DFT results

PBEsol+U gives Sn substituting for Sb (Sn_Sb) in a sheet of F12MnSb2 (16.7% Sn) (remark: doubtful) an ionization potential (IP) of 9.21 eV. PBEsol gives a neutral Se-site vacancy (V_Se) in a sheet of GeMnP2Se6 (30-atom cell) (remark: doubtful) an ionization potential (IP) of 4.83 eV. PBE0@PBE predicts that a (010)-oriented surface of ordered Al0.75Ga0.25P (space group Cm) (9.6 Å film) has an ionization potential (IP) of 6.53 eV. r2SCAN+D3(BJ) gives a 2D slab of ordered BiSbS1.5Te1.5 (space group Cm) (2 layers) (remark: doubtful) an ionization potential (IP) of 5.98 eV. PW91 gives a (010)-oriented surface of Nb2O5 (space group Pmmn) (19.3 Å film) an ionization potential (IP) of 5.85 eV. Experiment gives Nb2O5 (phase not stated) an ionisation energy of 7.79 eV. r²SCAN gives a 2D slab of Sb2SeTe2 (remark: doubtful) an ionization potential (IP) of 5.60 eV. PBE gives the (110) surface of zircon-type ScPO4 (space group I41/amd) (7.0 Å film) an ionization potential (IP) of 7.79 eV. r2SCAN+D3(BJ)-ATM gives a (110)-oriented surface of chalcopyrite AlCuSe2 (4.0 Å film) an ionization potential (IP) of 6.03 eV.